Calculated properties

At the r²SCAN level, the P_N–Fᵢ complex in alpha-GaN (charge +1, Cs symmetry, local vibrational mode: the 2nd highest of 4, mainly a stretch of Ga-P, in a phonon gap) shows a share of the mode's kinetic energy (on the defect's P) of 0.62, a share of the mode's kinetic energy (on the defect's F) of 0.12, a share of the mode's kinetic energy (on a Ga 2.20 Å from the defect's P) of 0.12, a share of the mode's kinetic energy (on a Ga 2.21 Å from the defect's P) of 0.03, a share of the mode's kinetic energy (on a Ga 2.22 Å from the defect's P) of 0.03 and an angle of the motion from the c axis (for the defect's P) of 74 degrees.